Simulation summary

## rhombohedral CuSc2O [R3m, rhombohedral]
DFT-r2SCAN results
average volume per atom: 14.6 Å3/atom

## Ga2PSb [R3m], -1.2% uniaxial strain along [0001]
DFT-r2SCAN results
a-axis length: 4.107 Å
unit cell dimension c: 19.91 Å
volumetric mass density: 5.004 g/cm^3
⟨dNN⟩: 2.430 Å
shortest Sb–X distance (X in the first shell): 2.565 Å
distance from Sb to its farthest first-shell neighbor: 2.629 Å

## BaSrCuO2Se [I4/mmm], +1.5% biaxial strain in the (001) plane
optB88-vdW results
electronic DOS in a window of about ±0.4 eV centered on the Fermi energy: 0.405 states/eV per atom

## cubic MgS2 [Pa-3, cubic]
DFT (LDA) results
remark: doubtful: it includes the strain energy of another functional's geometry
formation energy from the elements: -1.08 eV atom⁻¹